Computed values

SrAg6F8 [R-3, #148]; DFT (r2SCAN) (remark: doubtful: it relaxed to a cell whose proportions differ from the given one's by over 8%); ΔEf -1.72 eV atom⁻¹
MgZn4O5 [I-4m2]; MACE-MPA-0 (machine-learned potential); ΔEf -1.81 eV atom⁻¹
ordered La5Mg0.5Cd0.5 [I4/mmm, #139]; DFT (PBEsol); ΔEf -0.06 eV atom⁻¹
MgMnNi4Au2N2 [I4/mmm, #139]; DFT (r2SCAN) (remark: not the ground state); ΔEf -0.28 eV atom⁻¹
SrLaSi2 [Cmcm]; r2SCAN+D3(BJ); ΔEf -0.70 eV atom⁻¹
Ra2LaOsO6 [Fm-3m, #225]; r2SCAN+rVV10 (remark: not the ground state); ΔEf -2.69 eV atom⁻¹
double perovskite Ba2LuSbO6; DFT (LDA); ΔEf -3.05 eV atom⁻¹
Ta3B4 [Immm, #71]; DFT (PBEsol); ΔEf -0.83 eV atom⁻¹
Zr4RhGa [I422, #97]; MS-PBEl; ΔEf -0.56 eV atom⁻¹
In4Al2NSb2As3 [Pm, #6]; r2SCAN+D4 (remark: doubtful: it includes the strain energy of another functional's geometry); ΔEf -0.21 eV atom⁻¹
Sn3TaSe6Te2 [P2/m, #10]; r2SCAN+rVV10; ΔEf -0.44 eV atom⁻¹
Ca3BPO3 [P6_3/mmc, #194]; DFT (LDA); ΔEf -2.57 eV atom⁻¹